DFT results

Crystal	Space group	Case	Method	Magnetization M [μB/atom]
Ag₂MnSb₂Se₆	C2/m, No. 12	on the lattice of Ag2Sb2MnS6	HSE	0.42
CuGdSTe	R3̄m, No. 166	-1% uniaxial strain along [0001]	HSE	1.75
BaIrO₆Si	P312, No. 149	+2.25% shear strain between [0001] and [11-20]	HSE	0.33
CoCu₇	P6̄m2, No. 187	-	r²SCAN	0.26